{"formula": "diamond cubic Si", "sg": "Fd-3m", "case": "Pt on Si's site next to Se on Si's site, charge +1, spin 1/2, about C1 symmetry, nucleus: Si with 4 Si at 2.35 to 2.36 Å, 3.87 Å from the atom with the most spin", "xc": "HSE", "remark": "sensitive to the k-mesh; rough, as it's sensitive to the k-mesh; the isotropic part lacks core polarization", "isotropic ²⁹Si hyperfine coupling a [MHz]": -35.4, "axial ²⁹Si hyperfine coupling b (A∥ = a + 2b) [MHz]": -4.97}
{"formula": "4H-carborundum", "sg": "P63mc", "case": "Au interstitial, 4H polytype, charge 0, spin 1/2, about C1 symmetry, nucleus: Si with 4 C at 1.81 to 1.90 Å, 2.69 Å from the atom with the most spin", "xc": "DD-PBE0 on HSE06 geometries", "remark": "this charge is never the stable one; the isotropic part lacks core polarization", "isotropic ²⁹Si hyperfine coupling a [MHz]": -21.9, "axial ²⁹Si hyperfine coupling b (A∥ = a + 2b) [MHz]": -0.82}